First-principles data

diamond cubic silicon in Fd$\bar{3}$m, substitutional nickel atom (NiSi), charge +1, spin 1/2, about C3v symmetry, nucleus: Si with 4 Si at 2.36 Å, 7.64 Å from the atom with the most spin, mean of 3 alike by PBEsol on HSE06 geometries (remark: sensitive to the k-mesh) → atomic spin population (Voronoi partitioning) 0.010 electrons